Within r2SCAN, the (001) surface of BeP2 in P41212 (12.7 Å film) is found to have a surface formation energy of 0.81 J/m².
Within HSEsol, F_P in hexagonal molybdenum phosphide (12.5% F substitution) is found to have a density of electronic states g(E) within roughly 0.4 eV on either side of the Fermi level of 0.279 states/eV per atom.
The (010) surface of Co2Hf3Ge4 in C2/m (6.0 Å film) was studied in LDA (remark: doubtful: it includes the strain energy of another functional's geometry), where its surface formation energy equals 2.08 J/m².
Mg substituting for W in Ba2WO5 in Pnma (1 in 4) was studied in PBEsol, where its net magnetic moment of the simulation cell (spin only) equals 4 μB and its maximum local spin moment equals 0.889 μB.
Sb_Ga⁰ (site 2 of 5) in Ga₅InP₃Sb₃ in P1 (24 atoms/cell) was studied in HSE06, where its computed energy gap between occupied and unoccupied states equals 0.000 eV.
Within r2SCAN+SOC, an AlPdTiZn(110) slab in F4̄3m (4.4 Å thick film) is found to have a surface formation energy of 1.54 J/m².
A 2D sheet of indium(III) bromide (InBr₃) in C2/m (3-layer-thick film) was studied in PBEsol+D3, where its ionization potential (IP) equals 6.96 eV.
Within r2SCAN-L, AgCo4MnSe8 in F-43m is found to have a density of electronic states g(E) within roughly 0.4 eV on either side of the Fermi level of 0.344 states/eV per atom, a spin polarization near E_F of 39.37 % and a maximum local spin moment of 3.928 μB.
Within r2SCAN, Cu₈Nb₃V in C2/m is found to have a formation enthalpy of 0.12 eV per atom.
The (110) surface of Ta5Ru in C2/m (9.2 Å film) was studied in r2SCAN, where its WF equals 3.78 eV.
an As₂BaCu₄(101̄0) slab in R3̄m (6.0 Å thick film) was studied in HISS, where its computed electronic band gap equals 0.00 eV.
a CoPdSb₂(101̄0) slab in P3̄m1 (10.3 Å thick film) was studied in HISS (remark: doubtful: it includes the strain energy of another functional's geometry), where its surface formation energy equals 0.93 J/m².